Within r2SCAN+rVV10, Sc2InAl2N5 (Immm) (-1.5% uniaxial strain along [100]) is found to have a calculated band gap of 1.71 eV.

GeSi5N8 (Pm) (+0.5% biaxial strain in the (010) plane) was studied in HSE06@PBE, where its calculated band gap equals 5.57 eV.